Simulation summary

Task: estimate the r²SCAN+U result for K2NiF4-type SrLaCoO₄ (I4mm, tetragonal).
Answer: mean vibrational wavenumber of the Sr sublattice 156 cm-1, mean vibrational wavenumber of the La sublattice 143 cm-1, mean vibrational wavenumber of the Co sublattice 320 cm-1 and mean vibrational wavenumber of the O sublattice 391 cm-1

Task: estimate the HSE06 + SOC result for free holes in BaLaAlO₄ (P2₁2₁2₁, orthorhombic).
Answer: absolute Seebeck coefficient S(T = 300 K) at doping level N = 1e+18 cm⁻³ 745 μV/K, absolute Seebeck coefficient S(T = 300 K) at doping level N = 1e+19 cm⁻³ 547 μV/K, absolute Seebeck coefficient S(T = 300 K) at doping level N = 1e+20 cm⁻³ 348 μV/K and absolute Seebeck coefficient S(T = 300 K) at doping level N = 1e+21 cm⁻³ 153 μV/K